Simulation summary

## glassy InGaZnO4, In atom (bonded to 6 O; 2.28 Å from the defect) at an O vacancy (charge +2; the missing O was bonded to 1 In and 3 Zn; nearest metals Zn at 2.0 Å, Zn at 2.1 Å, In at 2.3 Å, Zn at 2.6 Å and In at 3.2 Å)
r²SCAN results
remark: such values missed their lab check, which had only other elements; a learned potential made the glass
quadrupole coupling C_Q of ¹¹⁵In: 309 MHz
field-gradient asymmetry η: 0.11